First-principles data

## Y3Ag4SnS8 in R-3m, no. 166
r²SCAN results
daylight transmittance of a 10 nm film: 66 %
width of the photon-energy range with hyperbolic dispersion: 0.16 eV
average imaginary part of the interband relative permittivity (800–2500 nm): 0.61

## monochlorogermane (GeH3Cl) in Cmc21, no. 36
r2SCAN+rVV10 results
size of the Cl NMR quadrupolar coupling CQ: 38.6 MHz
Cl NQR frequency ν_NQR (highest line): 19.4 MHz

## Ba4CaMg3 in Pmmm, no. 47
r²SCAN results
cell volume per atom: 44.8 Å³ per atom

## ScMgFe4 in F-43m, no. 216
r²SCAN results
unscreened plasma frequency: 3.88 eV
RMS Fermi velocity: 3.78 ×10⁵ m/s
ρλ: 16.8 ×10⁻¹⁶ Ω m²
degree of transport spin polarisation: 65 %

## CsEr6CI12 in R-3, no. 148
r2SCAN+rVV10 shifted to the HSE06 gap results
refractive index extrapolated to infinite wavelength: 2.63
electronic contribution to the dielectric constant: 6.91
refractive index at a wavelength of 589 nm: 2.72
Δn(λ → ∞): 0.162
birefringence Δn at 589 nm: 0.094
threshold energy for direct absorption of 1 per micrometer: 0.97 eV

## La8CuAg2 in C2/m, no. 12
r²SCAN results
width of the photon-energy range with hyperbolic dispersion: 0.00 eV
average imaginary part of the interband relative permittivity (800–2500 nm): 54

## CdZnO2 in Cm, no. 8
r2SCAN shifted to the HSE06 gap results
refractive index at 589 nm nearly normal to the ab plane: 2.28
refractive index at 589 nm for light polarized at 7° to a: 2.39
refractive index at 589 nm for light polarized along b: 2.45

## NbWMo in I4mm, no. 107
r²SCAN results
DOS(EF): 0.37 per eV per atom

## Ca2Ir2InAl3 in Cm, no. 8
r²SCAN results
cell volume per atom: 20.6 Å³ per atom

## K3Ag2ZnF9 in C2/m
r²SCAN results
total magnetic moment per atom: 0.00 Bohr magnetons per atom

## Ti3GaO in Cmcm
r²SCAN results
avg. Bader vol. (Ti): 11.7 Å3
avg. Bader vol. (Ga): 22.0 Å3
avg. Bader vol. (O): 10.0 Å3

## IrPt2Zn3 in Cmmm
r²SCAN results
Ir-5d N(EF) per eV per Ir atom: 0.24
Pt-5d N(EF) per eV per Pt atom: 0.12
Zn-3d N(EF) per eV per Zn atom: 0.009